Computed values

Formula & Space group & Case & Theory & Result \\
\hline
NiFeZr$_6$ & No. 69 & - & r²SCAN & N(E) within ~0.4 eV of E$_F$ 0.917 states/eV per atom; degree of spin polarisation around E$_F$ -10.71 %; largest atomic spin magnetic moment 1.351 μB \\
Sc2Rh3Sn2 & R3m & Bi substituting for Sn (11-fold site), 1 in 8 & WC & N(E) within ~0.4 eV of E$_F$ 0.372 states/eV per atom \\
Zr$_3$Hf$_3$C$_2$N$_4$ & No. 156 & neutral vacancy on the C sublattice (V$_\text{C}$) (next to 6 Zr), simulation box of 36 atoms & GGA-PBEsol & N(E) within ~0.4 eV of E$_F$ 0.268 states/eV per atom \\
W$_3$HfN$_2$ & No. 99 & substitutional F impurity at the N site (F$_\text{N}$) (next to 4 Hf and 2 W), 1 of 8 replaced & AM05 & N(E) within ~0.4 eV of E$_F$ 0.404 states/eV per atom \\